Calculated properties

SrPd$_2$As$_2$ (No. 139) / r2SCAN meta-GGA / ρλ along the worst axis 48.3 ×10⁻¹⁶ Ω m²
SrIrAs$_2$ (No. 63) / r2SCAN meta-GGA / ρλ along the worst axis 46.6 ×10⁻¹⁶ Ω m²
Mg$_3$Pd$_2$Au (No. 123) / r2SCAN meta-GGA / ρλ along the worst axis 10.8 ×10⁻¹⁶ Ω m²
Sc3Ru2PdIn3 (P-62m) / r2SCAN meta-GGA / ρλ along the worst axis 18.3 ×10⁻¹⁶ Ω m²